Compound  Space group  System  Functional  Remark  Result
(100) Ga$_{3}$NPSb surface  Imm2  film thickness 3.7 Å  PET-MAD-S 1.6 (machine-learned potential)  -  specific surface energy 0.4 J m⁻²
(110) SrLa$_{4}$ surface  I4/mmm  film thickness 7.8 Å  PBEsol  doubtful  electronic DOS in a window of about ±0.2 eV centered on the Fermi energy 1.490 states/eV per atom
(110) half-Heusler MgPdSb surface  -  film thickness 15.5 Å  SevenNet-l3i5 (machine-learned potential)  -  specific surface energy 0.7 J m⁻²
ordered Pb$_{4}$CdSe$_{0.5}$S$_{2.5}$Te$_{2}$  Cm  -  PBEsol  -  atomic volume 28 Å^3/atom
(100) MgZrRh surface  P4/nmm  film thickness 13.0 Å  r²SCAN  -  electronic DOS in a window of about ±0.2 eV centered on the Fermi energy 0.604 states/eV per atom
ordered W$_{0.5}$Mo$_{0.5}$Si$_{0.5}$Ge$_{1.5}$  Amm2  -  r²SCAN  -  electronic DOS in a window of about ±0.4 eV centered on the Fermi energy 0.178 states/eV per atom
SnGeO3  R-3  sheet, 1 layer  HSE06  -  calculated direct band gap 4.934 eV
Ir$_{2}$ZnAl  P4/mmm  neutral vacancy on the Ir sublattice, 32 atoms per supercell  r²SCAN  -  electronic DOS in a window of about ±0.4 eV centered on the Fermi energy 0.317 states/eV per atom
TaAu$_{4}$  C2/m  Cd-on-Au substitution (site 2 of 2), 1/24 substitution  r²SCAN  -  a 8.950 Å; b-axis length 4.260 Å; unit-cell edge length c 6.298 Å; average nearest-neighbor distance at the 12-coordinate dopant site 2.930 Å; change in average atomic volume 0.618 %
(010) ordered Mg$_{0.25}$Cd$_{0.75}$Te surface  Cm  film thickness 9.2 Å  r²SCAN  -  IP 5.8 eV
La$_{2}$Pd$_{2}$Cu  Immm  -  r²SCAN  -  Debye characteristic temperature from elastic data 175.2 K
Pb$_{2}$FeNbO$_{6}$  Amm2  neutral O self-interstitial, 30 atoms per supercell  r²SCAN-L  not the ground state  electronic DOS in a window of about ±0.4 eV centered on the Fermi energy 0.178 states/eV per atom; spin polarisation near the Fermi level 11.43 %; net spin magnetic moment per cell 12.46 μB; largest atomic spin magnetic moment 3.416 μB
Ca$_{5}$MnP$_{4}$  Cm  neutral vacancy on the Ca sublattice (site 5 of 5), 30 atoms per supercell  HSE06  not the ground state  calculated max. energy gap near E$_{F}$ 0.984 eV; calculated highest occupied to lowest unoccupied eigenvalue gap 0.000 eV; net spin magnetic moment per cell 13 μB; largest atomic spin magnetic moment 4.355 μB
o-silicon diphosphide  Pnma  Ge-on-P substitution (site 1 of 4), 1/32 substitution  r²SCAN+rVV10  -  net spin magnetic moment per cell 1 μB; largest atomic spin magnetic moment 0.245 μB
ScZrF$_{6}$  Fm$\bar{3}$m  Hf-on-Zr substitution, 1/4 substitution  MS-PBEl  -  electronic DOS in a window of about ±0.4 eV centered on the Fermi energy 0.578 states/eV per atom
TiCu$_{2}$  P6$_{3}$/mmc  -  EAM (force field)  -  atomic volume 14 Å^3/atom
CaS2C2O6F6  R-3  sheet, 2 layers  HSE06+D3  -  electron affinity (EA) 0.8 eV
YMn₆Sn₆  #191  iron dopant on a manganese site, 1 in every 18 substituted  LDA  -  electronic DOS in a window of about ±0.4 eV centered on the Fermi energy 0.813 states/eV per atom; spin polarisation near the Fermi level -34.22 %; net spin magnetic moment per cell 54.19 μB; largest atomic spin magnetic moment 3.471 μB
CsCdCl$_{2}$Br  P4/mmm  neutral vacancy on the Cl sublattice, 40 atoms per supercell  PBEsol  -  calculated max. energy gap near E$_{F}$ 1.247 eV; calculated highest occupied to lowest unoccupied eigenvalue gap 0.000 eV
Pu$_{2}$TaRh$_{9}$  P$\bar{3}$m1  -  MS-PBEl  -  calculated band-gap energy 0.0 eV
rhombohedral cadmium metastannate  -  In-on-Sn substitution, 1/8 substitution  PBEsol  -  net spin magnetic moment per cell 1 μB; largest atomic spin magnetic moment 0.094 μB
(10$\bar{1}$0) HfPdIn surface  P$\bar{6}$2m  film thickness 19.7 Å  r²SCAN+SOC  -  electronic DOS in a window of about ±0.2 eV centered on the Fermi energy 0.514 states/eV per atom
Cr3Fe3GeAs2  P-62m  (10-10) surface, 5.1 Å film  PBEsol  doubtful  electronic DOS in a window of about ±0.2 eV centered on the Fermi energy 1.030 states/eV per atom; spin polarisation near the Fermi level -1.74 %; largest atomic spin magnetic moment 2.921 μB
CaCu$_{8}$Zn$_{4}$  C2/m  -  r²SCAN+SOC  -  electronic DOS in a window of about ±0.4 eV centered on the Fermi energy 0.339 states/eV per atom
Sr4PbO6  R-3c  -  PBEsol  -  atomic volume 16 Å^3/atom
Ir$_{7}$Rh  Fm$\bar{3}$m  neutral vacancy on the Rh sublattice, 32 atoms per supercell  r²SCAN  -  electronic DOS in a window of about ±0.4 eV centered on the Fermi energy 1.000 states/eV per atom
SnGeS2Se2  P21/m  sheet, 4 layers  r²SCAN  -  calculated band-gap energy 0.7 eV
LiAlSe₂  #122  (110) surface, 10.3-Å-thick slab  HSEsol  -  IP 6.8 eV
(100) Nb$_{3}$Ge$_{2}$ surface  P4/mbm  film thickness 3.4 Å  HSE06  doubtful: it includes the strain energy of another functional's geometry  specific surface energy 2.5 J m⁻²
SrPbHf2O6  Amm2  Se substituting for O (site 4 of 4), 1 in 18  MACE-MPA-0+D3(BJ) (machine-learned potential)  -  ΔE$_{sub}$ 4.5 eV
Ga$_{2}$ScAlO$_{6}$  R3  -  WC  -  atomic volume 10 Å^3/atom
Cu2HgSnS4  Pmn21  -  HSE06  doubtful: it includes the strain energy of another functional's geometry  formation energy from the elements -0.4 eV atom⁻¹